Calculated properties

Within PBEsol, the (001) face of cubic platinum disulfide in Fd3̄m (film 7.5 angstroms in thickness) is found to have a work function of 5.48 eV.
Within r2SCAN, the (100) surface of CaAu2In2 in I4/mmm (6.5 Å film) is found to have a work function of 3.79 eV.
Within MS0, the (100) face of tetragonal La₂Pt₂In in P4/mbm (film 11.8 angstroms in thickness) is found to have a work function of 2.62 eV.
The (11-20) surface of SrIrNiZn in R3m (6.3 Å film) was studied in r2SCAN, where its work function equals 3.71 eV.